Simulation summary

## K2PdTe2 (Immm)
r2SCAN+rVV10 shifted to the HSE06 gap results
calculated onset above band gap: 1.28 eV
onset of direct absorption at 10 per μm: 2.24 eV
direct absorption at 589 nm: 0.73 per μm
efficiency of an ideal solar cell 0.5 μm thick by direct absorption: 6.7 %

## triclinic Rb₂TiSeS₂ (P1̄, triclinic)
r2SCAN+rVV10 shifted to the HSE06 gap results
calculated onset above band gap: 0.09 eV
onset of direct absorption at 10 per μm: 3.29 eV
direct absorption at 589 nm: 0.00 per μm
efficiency of an ideal solar cell 0.5 μm thick by direct absorption: 11.9 %

## orthorhombic Sr₃TaAs₃O (Pnma, orthorhombic)
r2SCAN+rVV10 shifted to the HSE06 gap results
calculated onset above band gap: 0.16 eV
onset of direct absorption at 10 per μm: 2.28 eV
direct absorption at 589 nm: 2.1 per μm
efficiency of an ideal solar cell 0.5 μm thick by direct absorption: 20.9 %

## monoclinic InTiVCl₆ (C2/c, monoclinic)
r2SCAN+U+rVV10 shifted to the HSE06 gap results
calculated onset above band gap: 0.07 eV
onset of direct absorption at 10 per μm: 2.30 eV
direct absorption at 589 nm: 0.00 per μm
efficiency of an ideal solar cell 0.5 μm thick by direct absorption: 13.3 %

## trigonal CeTiSbO₆ (P312, trigonal)
r2SCAN+U shifted to the HSE06 gap results
calculated onset above band gap: 2.59 eV
onset of direct absorption at 10 per μm: 5.76 eV
direct absorption at 589 nm: 0.00 per μm
efficiency of an ideal solar cell 0.5 μm thick by direct absorption: 0.7 %

## triclinic C₁₆H₁₂MnN₂O₄ (P1̄, triclinic)
r2SCAN+rVV10 shifted to the HSE06 gap results
calculated onset above band gap: 0.04 eV
onset of direct absorption at 10 per μm: 3.10 eV
direct absorption at 589 nm: 0.00 per μm
efficiency of an ideal solar cell 0.5 μm thick by direct absorption: 8.0 %

## SmHoBr3 (C2/m)
r2SCAN+rVV10 shifted to the HSE06 gap results
remark: 4f levels left out
calculated onset above band gap: 0.21 eV
onset of direct absorption at 10 per μm: 1.43 eV
direct absorption at 589 nm: 22 per μm
efficiency of an ideal solar cell 0.5 μm thick by direct absorption: 26.8 %

## Er6CoBr10 (P-1)
r2SCAN+rVV10 shifted to the HSE06 gap results
remark: 4f levels left out
calculated onset above band gap: 0.07 eV
onset of direct absorption at 10 per μm: 1.80 eV
direct absorption at 589 nm: 17 per μm
efficiency of an ideal solar cell 0.5 μm thick by direct absorption: 16.8 %

## trigonal Pu₃TeBr₇ (P3m1, trigonal)
r2SCAN+rVV10 shifted to the HSE06 gap results
calculated onset above band gap: 0.11 eV
onset of direct absorption at 10 per μm: 3.02 eV
direct absorption at 589 nm: 0.00 per μm
efficiency of an ideal solar cell 0.5 μm thick by direct absorption: 7.9 %

## orthorhombic CsMg₂Zn₂P₃ (Pmmm, orthorhombic)
r2SCAN shifted to the HSE06 gap results
calculated onset above band gap: 0.14 eV
onset of direct absorption at 10 per μm: 3.08 eV
direct absorption at 589 nm: 2.1 per μm
efficiency of an ideal solar cell 0.5 μm thick by direct absorption: 22.2 %

## hexagonal KLuPo₂ (P6₃/mmc, hexagonal)
r2SCAN shifted to the HSE06 gap + spin-orbit coupling results
calculated onset above band gap: 0.59 eV
onset of direct absorption at 10 per μm: 1.92 eV
direct absorption at 589 nm: 23 per μm
efficiency of an ideal solar cell 0.5 μm thick by direct absorption: 17.2 %

## Bi4O4I3Cl (Amm2)
r2SCAN+rVV10 shifted to the HSE06 gap results
calculated onset above band gap: 0.57 eV
onset of direct absorption at 10 per μm: 3.72 eV
direct absorption at 589 nm: 0.00 per μm
efficiency of an ideal solar cell 0.5 μm thick by direct absorption: 6.0 %

## tetragonal BaGdNiFeO₅ (P4mm, tetragonal)
r2SCAN+U shifted to the HSE06 gap results
calculated onset above band gap: 0.60 eV
onset of direct absorption at 10 per μm: 4.02 eV
direct absorption at 589 nm: 0.00 per μm
efficiency of an ideal solar cell 0.5 μm thick by direct absorption: 4.4 %

## Ca2UMoO6 (R3)
r2SCAN+U shifted to the HSE06 gap results
calculated onset above band gap: 0.12 eV
onset of direct absorption at 10 per μm: 2.85 eV
direct absorption at 589 nm: 0.00 per μm
efficiency of an ideal solar cell 0.5 μm thick by direct absorption: 8.4 %

## tetragonal CsBaPaS₄ (I4mm, tetragonal)
r2SCAN+rVV10 shifted to the HSE06 gap results
calculated onset above band gap: 0.66 eV
onset of direct absorption at 10 per μm: 3.04 eV
direct absorption at 589 nm: 0.00 per μm
efficiency of an ideal solar cell 0.5 μm thick by direct absorption: 5.8 %

## monoclinic BaAg₂SiTe₂Se₂ (C2, monoclinic)
r2SCAN+rVV10 shifted to the HSE06 gap results
calculated onset above band gap: 1.19 eV
onset of direct absorption at 10 per μm: 2.82 eV
direct absorption at 589 nm: 1.3 per μm
efficiency of an ideal solar cell 0.5 μm thick by direct absorption: 10.7 %

## orthorhombic CuPtRhS₄ (Imma, orthorhombic)
r2SCAN shifted to the HSE06 gap results
calculated onset above band gap: 0.32 eV
onset of direct absorption at 10 per μm: 1.77 eV
direct absorption at 589 nm: 17 per μm
efficiency of an ideal solar cell 0.5 μm thick by direct absorption: 23.3 %

## triclinic C₃₀H₄₀FeN₂S₆ (P1̄, triclinic)
r2SCAN+rVV10 shifted to the HSE06 gap results
calculated onset above band gap: 0.86 eV
onset of direct absorption at 10 per μm: 2.76 eV
direct absorption at 589 nm: 0.00 per μm
efficiency of an ideal solar cell 0.5 μm thick by direct absorption: 2.6 %

## triclinic TaTe₄I (P1̄, triclinic)
r2SCAN+rVV10 shifted to the HSE06 gap results
calculated onset above band gap: 0.15 eV
onset of direct absorption at 10 per μm: 1.01 eV
direct absorption at 589 nm: 32 per μm
efficiency of an ideal solar cell 0.5 μm thick by direct absorption: 20.5 %

## monoclinic Sr₃Y₂PuN₆ (C2/m, monoclinic)
r2SCAN shifted to the HSE06 gap results
calculated onset above band gap: 0.24 eV
onset of direct absorption at 10 per μm: 1.89 eV
direct absorption at 589 nm: 6.2 per μm
efficiency of an ideal solar cell 0.5 μm thick by direct absorption: 24.7 %

## TiNb3O6 (R-3)
r2SCAN+U shifted to the HSE06 gap results
calculated onset above band gap: 0.17 eV
onset of direct absorption at 10 per μm: 1.95 eV
direct absorption at 589 nm: 18 per μm
efficiency of an ideal solar cell 0.5 μm thick by direct absorption: 27.0 %

## KInP (C2/m)
r2SCAN+rVV10 shifted to the HSE06 gap results
calculated onset above band gap: 0.39 eV
onset of direct absorption at 10 per μm: 2.29 eV
direct absorption at 589 nm: 5.1 per μm
efficiency of an ideal solar cell 0.5 μm thick by direct absorption: 20.9 %

## orthorhombic Sr₃LaZnRuO₈ (Amm2, orthorhombic)
r2SCAN shifted to the HSE06 gap results
calculated onset above band gap: 0.13 eV
onset of direct absorption at 10 per μm: 2.93 eV
direct absorption at 589 nm: 0.00 per μm
efficiency of an ideal solar cell 0.5 μm thick by direct absorption: 8.7 %

## K4La3NpS8 (R-3m)
r2SCAN+rVV10 shifted to the HSE06 gap results
calculated onset above band gap: 0.08 eV
onset of direct absorption at 10 per μm: 4.25 eV
direct absorption at 589 nm: 0.78 per μm
efficiency of an ideal solar cell 0.5 μm thick by direct absorption: 19.3 %